{"formula": "SnTaNbS4O2", "sg": "Cm, No. 8", "xc": "LDA", "remark": "doubtful: it includes the strain energy of another functional's geometry", "formation energy per atom [eV per atom]": -1.5}
{"formula": "HgInBr", "sg": "F-43m, No. 216", "xc": "SevenNet-l3i5 (machine-learned potential)", "formation energy per atom [eV per atom]": -0.3}
{"formula": "TaSi2C3", "sg": "P63mc, No. 186", "xc": "r2SCAN+SOC", "formation energy per atom [eV per atom]": -0.1}
{"formula": "W4CuGa", "sg": "I422", "xc": "HSE", "formation energy per atom [eV per atom]": 0.4}
{"formula": "NaAuTe", "sg": "F-43m, No. 216", "xc": "RPA@r2SCAN", "remark": "doubtful: it includes the strain energy of another functional's geometry", "formation energy per atom [eV per atom]": -0.5}
{"formula": "KLi2LaP2", "sg": "P-3m1, No. 164", "xc": "LDA", "formation energy per atom [eV per atom]": -0.9}
{"formula": "SrNiSeO6", "sg": "P312, No. 149", "xc": "RPA@r2SCAN", "formation energy per atom [eV per atom]": -1.4}
{"formula": "Al3B2As5", "sg": "Imm2", "xc": "rVV10", "remark": "doubtful: it includes the strain energy of another functional's geometry", "formation energy per atom [eV per atom]": -0.1}
{"formula": "Ni3Se5O", "sg": "R3", "xc": "optB88-vdW", "remark": "doubtful: it includes the strain energy of another functional's geometry", "formation energy per atom [eV per atom]": -0.3}
{"formula": "MgPtNiZn", "sg": "I-4m2, No. 119", "xc": "HSE", "remark": "doubtful: it includes the strain energy of another functional's geometry", "formation energy per atom [eV per atom]": -0.6}
{"formula": "ZrTa2Rh9", "sg": "P-3m1, No. 164", "xc": "r²SCAN", "formation energy per atom [eV per atom]": -0.7}
{"formula": "Sr2Ni3", "sg": "P-3m1, No. 164", "xc": "RPA@r2SCAN", "formation energy per atom [eV per atom]": 0.0}
{"formula": "Na3Mg2BiO6", "sg": "C2/m, No. 12", "xc": "r²SCAN", "formation energy per atom [eV per atom]": -2.0}
{"formula": "WN", "sg": "Cm", "xc": "RPA@r2SCAN", "formation energy per atom [eV per atom]": -0.3, "lab value": "WN (phase not stated): formation enthalpy -24 kJ/mol"}
{"formula": "In4Ni4BiSb3", "sg": "P-43m, No. 215", "xc": "PET-OMat-S (machine-learned potential)", "formation energy per atom [eV per atom]": -0.1}
{"formula": "Li2InGaSe4", "sg": "I-4, No. 82", "xc": "r²SCAN", "formation energy per atom [eV per atom]": -1.1}